| compound | symmetry | functional | result |
|---|---|---|---|
| Sr2AuP | R3m | rMS-RPBEl | formation energy per atom -0.86 eV atom⁻¹ |
| CaTlO6Br | P312, #149 | GAM | min. optical phonon freq. at Γ (imag. as negative) 47.23 cm^-1 |